First-principles data

Within PBEsol, the neutral Va_Mg defect in K2MgC2O6 in R-3m, No. 166 (relative to the pure elements, supercell of 44 atoms) is found to have an energy of formation of 7.80 eV.
La12AsPS10 in C2/m was studied in r2SCAN, where its formation energy per atom equals -2.37 eV atom⁻¹.
The (100) surface of ZnInNO in Pca21 (5.9 Å film) was studied in r2SCAN+D3(BJ)-ATM, where its surface formation energy equals 1.26 J m⁻².
Within PBEsol, the neutral Va_As defect (site 1 of 3) in In4Al2P3As3 in R3, No. 146 (relative to the pure elements, supercell of 24 atoms) (remark: doubtful) is found to have an energy of formation of 1.82 eV.
Within r2SCAN, ordered CuAl0.5Ga0.5Br4 in C2, No. 5 is found to have a median optical excitation energy of 8.248 eV and a CuGaBr4–CuAlBr4 mixing energy (I-4 endmembers as reference) of -0.105 meV atom⁻¹.
ordered Hg0.25Zn0.25Cd0.5S in Amm2, No. 38 was studied in r2SCANh, where its theoretical energy band gap equals 1.74 eV.
CaHF in Pmc21, No. 26 was studied in HSE06, where its density equals 2.699 g/cm3, its average nearest-neighbor distance ⟨dNN⟩ equals 2.302 angstrom, its cell parameter a equals 3.596 angstrom, its b equals 6.912 angstrom, its c equals 5.949 angstrom and its average nearest-neighbor distance around F (CN = 3) equals 2.368 angstrom.
Within PET-OMat-S (machine-learned potential), the yttrium neptunium antimonide YNpSb2 in P4/mmm, No. 123 is found to have a cell volume per atom of 30.3 A^3/atom.
Within r2SCAN, the Co_Ni defect in intermetallic NbIrNiZn in I-4m2, No. 119 (1 out of 8) is found to have a cell parameter a of 3.903 angstrom, a c of 7.299 angstrom, an average of the 12 shortest interatomic distances from the doping site of 2.694 angstrom and a relative change in volume per atom of -0.109 %.
Within HSE06, intermetallic Y2Pt2In in P4/mbm, No. 127 (remark: doubtful) is found to have a N(E) within ~0.2 eV of EF of 0.406 states/eV per atom.
Within EAM (force field), intermetallic Fe4Pd4Ni5 in I4/m, No. 87 is found to have a cell volume per atom of 12.5 A^3/atom.
a NiAlNO(101) slab in P4/nmm, No. 129 (15.6 Å thick) was studied in LDA, where its vacuum work function equals 4.46 eV.